Simulation summary

Compound	Symmetry	System	Method	Remark	Result
HfZrO4	Pc	+0.5% (100) biaxial strain	DFT-PBE	doubtful	me* 2.39 m₀
Pb2ZrTiO6	P4mm	-3% [110] uniaxial strain	hybrid DFT (HSE06)	-	theoretical band gap 3.08 eV
Si3Sn	P-4m2	+1.6% equibiaxial strain in (001), other strain components zero	DFT (LDA)	-	lowest optical phonon frequency at Γ (imaginary shown as negative) 97.17 cm^-1
LaTi2AlO6	Pmn21	-	DFT-PBEsol	-	net magnetization 0.20 μB per atom